Computed values

Within LDA on r2SCAN+rVV10 geometries, a free-standing ZrO2 slab (parent phase: tetragonal P42/nmc, orientation: (101), cation layers: 6) (indexed on a 3.6 × 3.6 × 5.2 Å cell, with 2 H2O taken up on each face, doped with 1 Ge for Zr per 45 Å² cell, dopants in the middle layers) (remark: not checked against measurements) is found to have a ΔE_sol(Ge) (rutile GeO2 in, monoclinic ZrO2 out) of 0.357 eV per Ge.
a free-standing (110) film of 6 cation layers cut from rutile (P42/mnm) SnO2 (2×1 cell, bare, doped with 1 Ge for Sn per 43 Å² cell, dopants in the second cation layer) was studied in one-shot HSE06 on r2SCAN+rVV10 orbitals and geometries (remark: not checked against measurements), where its solution energy (taking up rutile GeO2 and giving off rutile SnO2) equals 0.574 eV per Ge.